First-principles data

| formula | symmetry | theory | result | experimental value |
|---|---|---|---|---|
| SnGeSi10 | Pm, No. 6 | PET-MAD-S 1.6 (machine-learned potential) | isotropic shear modulus μ (Hill approximation) 49.71 GPa; aggregate Young's modulus Y (VRH) 123.7 GPa; Γ-point frequency of the computational cell's topmost phonon branch 498.9 cm^-1; enthalpy of mixing ΔH_mix from the P21/m end members GeSi5 and SnSi5 4.963 meV per atom; ν_VRH 0.244; Vickers hardness (empirical model) 7.506 GPa | - |
| gamma-copper monobromide | F-43m, No. 216 | PBEsol | isotropic shear modulus μ (Hill approximation) 12.29 GPa; aggregate Young's modulus Y (VRH) 34.29 GPa; C11 63.25 GPa; C12 50.05 GPa; C44 18.62 GPa; ν_VRH 0.395 | C11 = 43.5 GPa, C12 = 34.9 GPa, C44 = 14.7 GPa |
| Fe5CuPd2N2 | I4/mmm | SevenNet-l3i5 (machine-learned potential) | isotropic shear modulus μ (Hill approximation) 68.21 GPa; aggregate Young's modulus Y (VRH) 173.8 GPa; Γ-point frequency of the computational cell's topmost phonon branch 599.6 cm^-1; enthalpy of mixing ΔH_mix from the Pm-3m end members Cu3PdN and Fe3PdN -10.62 meV per atom | - |